Simulation summary

ZnGa3Al2As6 (space group P-4m2, tetragonal) / r2SCAN meta-GGA / density ρ 4.74 g/cm³ / energy relative to the most stable decomposition products 42 meV per atom / E_coh 3.30 eV per atom / D(EF) 0.20 per eV per atom